Computed values

formula, symmetry, case, theory, remark, result
Rb₂Pt₃S₄, Fmmm, "neutral Sᵢ, supercell size: 36 atoms", GW (G0W0@r2SCAN), -, computed largest spacing between adjacent energy levels near the Fermi level 2.269 eV; computed highest occupied to lowest unoccupied eigenvalue gap 2.269 eV
InAl₃N₂P₂, P3m1, -, r²SCAN, -, DOS near E_F (about ±0.2 eV) 0.074 states/eV per atom; Voigt–Reuss–Hill shear modulus 52.04 GPa; isotropic Young's modulus in the Voigt–Reuss–Hill (VRH) scheme 135.0 GPa; stiffness matrix element C11 167.8 GPa; stiffness matrix element C12 74.43 GPa; stiffness matrix element C13 67.55 GPa
InCu₃Ga₄O₈, Pmm2, "Pb_Ga (site 1 of 2), on 1 of 8 sublattice sites", DFT-LDA, doubtful: it includes the strain energy of another functional's geometry, substitutional energy 4.37 eV
AuSnAs, P1, "neutral V_Sn, supercell size: 36 atoms", HSE, -, computed highest occupied to lowest unoccupied eigenvalue gap 0.000 eV
Ba3SrCa2, P4/mmm, -, vdW-DF3-opt2, -, DOS near E_F (about ±0.2 eV) 1.661 states/eV per atom
trirutile-type nickel tantalate, -, "P_Ni, on 1 of 4 sublattice sites", r2SCAN+rVV10, -, net spin magnetic moment per cell 5 μ_B; max. atomic spin moment m_s 1.552 μ_B
LiZnCl3, Cmc21, "sheet, 1 layer", DFT-LDA, -, E_vac − E_CBM 3.50 eV
ZrNb₂MoN₄, P3m1, "neutral Nᵢ, 32-atom host supercell, chemical potentials taken from the elemental phases", DFT-LDA, doubtful: it includes the strain energy of another functional's geometry, energy of formation 2.24 eV